Crystal	Space group	Functional	Remark	Total magnetic moment per atom [μB per atom]
NiFeSi2	No. 4	r²SCAN	-	0.0
GaNiLa2O6	No. 12	r2SCAN+U	-	0.1
rhombohedral perovskite AlBiO3	-	vdW-DF3-opt2	-	0.0
ReCoBe4	F-43m	PBE	-	0.2
Hg2NaKCl6	No. 26	r2SCAN+rVV10	-	0.0
YbEuLi2H6	No. 123	r²SCAN	-	0.7
AuRb4Cl5	No. 12	r2SCAN+rVV10	-	0.0
Ni2Rb4O7	No. 164	r²SCAN	-	0.0
NbMn2Co4Ge	P4/mmm	r²SCAN	-	1.4
NiMgKF6	No. 131	r2SCAN+U	-	0.0
MnCl2	P-1	r2SCAN+U+rVV10	-	1.1
ScNaRb2Sb2	No. 115	r²SCAN	-	0.0
K4IrO4	C2/m	r²SCAN	-	0.0
Ni3Ca2Si8	No. 38	r²SCAN	-	0.0
NaIF6	No. 148	HSE06	-	0.0
LaNiO3	Pm-3m	r²SCAN	-	0.2
Mn5As2Te2	No. 164	r2SCAN+rVV10	-	0.0
Fe5GeTe2	No. 8	r2SCAN+rVV10	-	0.0
MgSnN2	P41212	r²SCAN	-	0.0
TiAs2S5	No. 5	r2SCAN+rVV10	-	0.0
CuSiNS	No. 29	r²SCAN	-	0.0
Tm2MgSe4	Fd-3m	HSEsol	4f moments left out	0.0
matlockite-type SrIF	-	r2SCAN+rVV10	-	0.0
LaRh2Sn2	P4/nmm	r²SCAN	-	0.0
Al2VO4	Imma	r²SCAN	-	0.0
Ni2CuZn	P4/mmm	r²SCAN	-	0.0
chalcopyrite AlCuS2	-	r2SCANh	-	0.0
Si2H5Cl	No. 36	r2SCAN+D4	-	0.0
ZnMgScY	No. 216	PBE	-	0.0
CsInSnCl6	P212121	HSEsol	-	0.0
CuYBaSe3	No. 63	r²SCAN	-	0.0
BiAc3Te6	No. 167	r2SCAN+rVV10	-	0.0